formula, symmetry, system, functional, remark, result
GaScYN₃, P3m1, +1% uniaxial strain along [1-100], PET-OMat-S (machine-learned potential), -, atomic volume 12.0 A^3/atom
δ′-NbN, P6₃/mmc, +0.75% uniaxial strain along [1-100], HISS, -, density of electronic states g(E) within roughly 0.2 eV on either side of the Fermi level 0.114 states/eV per atom; strain-induced change in total energy 1.140 meV/atom; uniaxial stress σ (positive in tension) 4.633 GPa
MoPt2-type Pt₂V, -, "+2% biaxial strain in the (001) plane, other dimensions held", r2SCAN meta-GGA, -, minimum optical phonon frequency ω_min at the Γ point (imaginary modes negative) 97.76 cm^-1
rocksalt InN, -, -3% uniaxial strain along [110], GGA-PBEsol, -, minimum optical phonon frequency ω_min at the Γ point (imaginary modes negative) 216.9 cm^-1
GaAg₂Sc, P4/mmm, -, SCAN, -, atomic volume 18.2 A^3/atom
FeTlS₂, C2/m, -, PET-OMat-S (machine-learned potential), not the ground state, formation enthalpy -0.40 eV per atom
Zn2HfO4, Cmmm, -, r2SCAN meta-GGA, -, atomic volume 11.9 A^3/atom
CuAg₂Mg, I4/mmm, -, GGA-PBEsol, -, bulk modulus B_0 101 GPa
GeSi₆C₇, I4̄m2, -, PET-OMAD-S (machine-learned potential), -, formation enthalpy -0.18 eV per atom
La₄AsTe₃, Cmmm, -, GGA-PBEsol, -, density of electronic states g(E) within roughly 0.2 eV on either side of the Fermi level 0.502 states/eV per atom; shear modulus (VRH average) 31.07 GPa; E_VRH 80.15 GPa; polycrystalline Poisson's ratio ν (Hill average) 0.290; longitudinal sound speed in the polycrystalline material 3.972 km/s; polycrystalline transverse sound velocity 2.161 km/s
Sn₂ZrTe₆, R3̄, -, DFT-LDA, -, atomic volume 30.3 A^3/atom
H₃SBr, R3m, -, PET-OMat-S+D3(BJ) (machine-learned potential), -, atomic volume 15.2 A^3/atom